DFT results

Si3GeO8 [Cmmm] / DFT-HSE06 / calculated minimum direct energy gap: 5.979 eV
TaNbN2 [P-6m2] / PET-OMAD-S (machine-learned potential) / formation energy from the elements: -1.32 eV per atom
ScYAl2O6 [P-3m1] / DFT-PBE / total (electronic + ionic) dielectric constant: 17.6
LaAlO3 [P3m1] / DFT-r2SCAN / ρ: 5.270 g cm⁻³ / nearest-neighbor distance averaged over all atoms: 2.028 Å / unit-cell parameter a: 3.507 Å / cell parameter along the c axis: 6.327 Å / average distance from the Al site to its 4 nearest neighbors: 1.963 Å; vs experiment: LaAlO3 (pseudocubic perovskite, R-3c): density = 6.51 g/cm³ (single crystal, 298 K)
GeHf2N4 [R3m] / DFT-PBEsol (remark: doubtful) / relative permittivity εr (electronic contribution, averaged over directions): 9.831 / polarization-averaged long-wavelength refractive index: 3.135
SnSi7C8 [R3m] / DFT-PBE / me*: 0.44 m0
L12 Pt3Zn [Pm-3m] / DFT-PBEsol (remark: without LO-TO splitting) / top zone-centre optical mode: 199 cm^-1
Ga2AlP2As [P3m1] / AM05 / average volume per atom: 21.4 Å3/atom
SnGeSi4O12 [C2] / DFT-PBEsol / formation energy from the elements: -2.42 eV per atom
SnBiSbTe4 [R3m] / r2SCAN+rVV10 / formation energy from the elements: -0.07 eV per atom
VS2 (vanadium(IV) sulfide), ultrathin sheet, +1.5% uniaxial strain along a shortest lattice vector / DFT-PBEsol / nearest-neighbor distance averaged over all atoms: 2.337 Å / thickness t measured between outermost atomic centres: 2.964 Å / min. V–1NN distance: 2.337 Å / maximum first-shell V–neighbour separation r_max: 2.348 Å / lateral strain ε_lat (in-plane): -0.426 %
Ga6NP5 [C222] / DFT-PBE / unit-cell parameter a: 5.356 Å / b-axis lattice constant: 15.96 Å / cell parameter along the c axis: 5.352 Å / ρ: 4.262 g cm⁻³ / nearest-neighbor distance averaged over all atoms: 2.236 Å / min. P–1NN distance: 2.339 Å